| compound | space group | system | theory | ¹⁴N HFC principal value A_ii (lowest in magnitude) [MHz] | intermediate-magnitude principal value of the ¹⁴N hyperfine tensor [MHz] | A(¹⁴N) principal value (largest in magnitude) [MHz] | core contribution to A_iso(¹⁴N) [MHz] |
|---|---|---|---|---|---|---|---|
| InGaZnO4 (indium gallium zinc oxide) | P2/m, monoclinic | substitutional nitrogen on the oxygen site paired with substitutional lithium on the zinc site (NO–LiZn), Ga and Zn ordered in rows, charge +3, spin 1/2, on the O site with 2 Ga and 2 Zn at a mean 1.99 Å, about C1 symmetry, nucleus: N with 2 O at 1.32 to 1.38 Å and 1 Li at 1.86 Å, part of the defect and with the most spin | HSE | -0.17 | 1.48 | 119 | -38.4 |